Simulation summary

La4IrZn3 intermetallic (Fmmm) was studied in BLYP, where its DOS within ~0.4 eV of E_F equals 0.772 states/eV per atom.
Vanadium incorporated on the Ti sublattice in MoSi2-type Ti2Pd (5.56% V doping) was studied in r²SCAN (remark: doubtful: the average over energy may be far from the value at the Fermi level itself, and can even change the other way), where its DOS within ~0.4 eV of E_F equals 0.739 states/eV per atom.
ZrTiCu intermetallic (I4mm) was studied in r²SCAN, where its a equals 3.077 Å, its lattice constant c equals 10.91 Å, its crystallographic density D_x equals 6.517 g/cm³, its mean NN distance equals 2.723 Å and its minimum interatomic distance equals 2.621 Å.
Within BEEF-vdW, the Vac_F^0 defect in WPO4F (C2/c) (28-atom host supercell, chemical potentials taken from the elemental phases) (remark: doubtful: it includes the strain energy of another functional's geometry) is found to have a ΔE_f of 1.5 eV.
Within PET-OMat-S (machine-learned potential), a (110) slab of Hf2ZrNi intermetallic (P4/mmm) (slab thickness = 4.5 Å) is found to have a surface energy of 1.4 J m-2.
Within r2SCAN+SOC, the (001) surface of Ta6RhPt5 (Immm) (11.8 Å film) is found to have a DOS within ~0.2 eV of E_F of 0.807 states/eV per atom.
HfZr3Co4Ni4In4 (P-43m) was studied in HSE06, where its volume equals 16 Å3/atom.
The Si_As defect (4-fold site) in Mg4PbP2As2 (P4/mmm) (site fraction 1/8) was studied in r2SCAN+rVV10, where its DOS within ~0.4 eV of E_F equals 0.432 states/eV per atom.
A sheet of ZrF4 (zirconium(IV) fluoride) was studied in HSE06, where its theoretical largest energy gap near the Fermi level equals 7.968 eV and its theoretical energy gap between occupied and unoccupied states equals 7.968 eV.
Within GGA-PBEsol, the Cs_Ba defect (7-fold site) in barium vanadium oxide Ba3VO6 (Cmc21) (16.7% Cs doping) is found to have a highest spin magnetic moment among all atomic sites of 0.561 μB.
Within BEEF-vdW, HfZr3Bi4 (Pmmn) is found to have a DOS within ~0.4 eV of E_F of 0.606 states/eV per atom.
Within r²SCAN, the Pd_Rh defect in silver rhodium fluoride AgRhF4 (Cmmm) (12.5% Pd doping) is found to have a M_tot per cell of 1 μB and a highest spin magnetic moment among all atomic sites of 0.813 μB.